First-principles data

| compound | method | remark | per-path rate constant for interlayer exchange down the step at 25 °C [s⁻¹] | per-path rate constant for interlayer exchange down the step at 100 °C [s⁻¹] | per-path rate constant for interlayer exchange down the step at 250 °C [s⁻¹] | per-path rate constant for interlayer exchange down the step at 400 °C [s⁻¹] |
|---|---|---|---|---|---|---|
| single Sn adatom at a close-packed step of fcc Co(100) | transition-state theory on r2SCAN+rVV10 with RPBE's prefactor | this method missed its lab check on barriers; the prefactor is assumed, and may be tenfold off | 0.18 | 74 | 72000 | 3.3e+06 |